## Ti2SnO6 [No. 162]
DFT (PBEsol) results
remark: without LO-TO splitting
highest optical phonon frequency at Γ: 722 1/cm

## V8Ga2PbSi [No. 139]
r2SCAN meta-GGA results
near-Fermi-level density of states (DOS, window half-width ≈ 0.4 eV): 0.700 states/eV per atom
enthalpy of mixing ΔH_mix from the P4/mmm end members V4GaPb and V4GaSi: 47.23 meV/atom

## Y5Cu4Ga [P4/mmm], (110) surface, 9.7 Å film
HSE06 hybrid DFT results
remark: doubtful: it includes the strain energy of another functional's geometry
surface energy per unit area: 1.14 J/m²

## SnZrNb2S8 [No. 10], neutral Nb interstitial, supercell size: 24 atoms
rVV10 results
near-Fermi-level density of states (DOS, window half-width ≈ 0.4 eV): 0.503 states/eV per atom

## Ca3Co2O6 [No. 167], Co-site Mg (site 1 of 2), 1/8 substitution
r2SCAN meta-GGA results
ΔE_sub: -3.30 eV

## Sn2HgO2Cl2 [No. 12]
r2SCAN meta-GGA results
formation enthalpy: -1.05 eV per atom

## elpasolite-type K2LiFeF6, neutral missing Li atom, vs. pure elements, 40 atoms/cell
DFT (PBEsol) results
E_f: 4.80 eV

## Pt2Pd2Ni5 [No. 12]
optPBE-vdW results
remark: doubtful: it includes the strain energy of another functional's geometry
formation enthalpy: -0.02 eV per atom

## In [I4/mmm], Ga substituting for In, 1 in 32
r²SCAN+SOC results
near-Fermi-level density of states (DOS, window half-width ≈ 0.4 eV): 0.395 states/eV per atom

## Ti5Co7 [No. 164]
r2SCAN meta-GGA results
remark: doubtful
lowest zone-center optical phonon frequency (negative if imaginary): 78.26 1/cm

## Ba3SrZr2S4Te4 [Amm2]
PET-OMat-S+D3(BJ) (machine-learned potential) results
formation enthalpy: -1.77 eV per atom

## La4Co3NiO10 [P-1]
HSE06 hybrid DFT results
net spin moment: 0.39 μB per atom

## Rb2CdZnF6 [No. 225]
DD-RSH-CAM results
theoretical largest eigenvalue gap in the neighborhood of the Fermi level: 9.351 eV
theoretical HOMO-LUMO gap: 9.351 eV

## AgGaSTe [Cc], (010) surface, 8.4 Å film
HISS results
ionization potential: 6.23 eV

## Sc2MoO6 [No. 136], neutral missing Sc atom, supercell size: 36 atoms
HSE06 hybrid DFT results
remark: doubtful
theoretical largest eigenvalue gap in the neighborhood of the Fermi level: 1.865 eV

## PdCu3Ga3 [P63/m], (0001) surface, 10.4 Å film
r2SCAN meta-GGA results
nearest-neighbor distance averaged over all atoms: 2.565 Å
height difference between the highest and lowest nuclei in the film: 8.755 Å
shortest interatomic distance: 2.523 Å

## Pt5Se6Te4 [No. 164], Pt-site Ga (next to 3 Se and 3 Te), 1/20 substitution
r²SCAN+D3(BJ) results
lattice parameter a: 3.865 Å
unit-cell edge length c: 25.78 Å
⟨d⟩ from the doped site to its 6 NNs: 2.684 Å
ΔV/V (per-atom volumes): 0.086 %

## Mo3Cr [No. 223], Cr-site Co, 1/8 substitution
r2SCAN meta-GGA results
lattice parameter a: 4.900 Å
⟨d⟩ from the doped site to its 12 NNs: 2.735 Å
ΔV/V (per-atom volumes): -0.431 %

## TaTe2, Ta-site Nb in a sheet, 1/12 substitution
mBEEF results
remark: doubtful: it includes the strain energy of another functional's geometry
ΔE_sub: -0.69 eV

## Ta2NbRu [No. 225], neutral missing Ta atom, vs. pure elements, 32 atoms/cell
DFT-LDA results
remark: doubtful: it includes the strain energy of another functional's geometry
E_f: 4.45 eV

## Ti2AlN MAX phase, N-site F, 1/8 substitution
r²SCAN+rVV10 results
ΔE_sub: 1.09 eV

## AuBiOS [Cmme], Mg substituting for Bi, 1 in 8
r2SCAN meta-GGA results
ΔE_sub: -2.40 eV

## Zn2GeO4 [R-3], Cu substituting for Zn (site 1 of 2), 1 in 12
r2SCAN meta-GGA results
ΔE_sub: 2.52 eV

## Sn4BiP2 [No. 12]
PBEsol+D3(BJ) results
near-Fermi-level density of states (DOS, window half-width ≈ 0.4 eV): 0.429 states/eV per atom